Computed values

K₂O₆SnTi (space group P4mm), In dopant on a Sn site, sublattice concentration 1/4 by r2SCAN → degree of spin polarisation around EF -80.69 %
(110)-oriented MnMoNbTa surface (space group P4mm), film thickness 6.6 Å by HSE06 (remark: doubtful) → degree of spin polarisation around EF -19.08 %
MgTb (space group Pm-3m), Mn dopant on a Mg site, 25% Mn doping by PBEsol → degree of spin polarisation around EF -77.04 %, net spin magnetic moment per cell 27.33 μB, largest on-site spin moment 5.847 μB
F₅PdPt (space group C2/c), Ir dopant on a Pt site, sublattice concentration 1/4 by PBEsol → degree of spin polarisation around EF -6.48 %, largest on-site spin moment 0.432 μB
(110)-oriented Ga₃MnNi₂ surface (space group P4/mmm), film thickness 5.8 Å by PBEsol (remark: doubtful) → degree of spin polarisation around EF -17.01 %
(100)-oriented AlFe₂Zn surface (space group I-4m2), film thickness 3.6 Å by HSE06 (remark: doubtful) → degree of spin polarisation around EF -25.44 %
CaCuP2, (100) film, about 10 Å thick (on the ordered crystal's own axes), with Y for the outermost Ca by HSEsol → degree of spin polarisation around EF 19.68 %, largest on-site spin moment 0.033 μB
Li6FeCl8 (space group Fm-3m) by PBEsol → degree of spin polarisation around EF -100 %, largest on-site spin moment 3.475 μB
AgPbSm (space group P6₃mc) by HISS → degree of spin polarisation around EF 68.95 %, largest on-site spin moment 5.157 μB
Co₃Si (space group P6₃/mmc), Zn dopant on a Si site, sublattice concentration 1/6 by r2SCAN → degree of spin polarisation around EF -61.26 %, net spin magnetic moment per cell 25.37 μB, largest on-site spin moment 1.715 μB
VMo2TaS8 (space group Pmm2), Cr substituting for Mo (site 2 of 2), 1 in 4 by OFR2 → degree of spin polarisation around EF -19.18 %, net spin magnetic moment per cell 2.211 μB, largest on-site spin moment 1.650 μB
Al₃Co₂Fe₇ (space group Immm) by PBEsol → degree of spin polarisation around EF -51.00 %, GH 71.70 GPa, Hill Young's modulus EH 191.8 GPa, largest normal-mode wavenumber at the simulation cell's Brillouin-zone center 384.9 cm⁻¹, largest on-site spin moment 2.422 μB, mixing energy relative to Fe₃Al and Co₃Al in the Fm-3m structure 29.83 meV atom⁻¹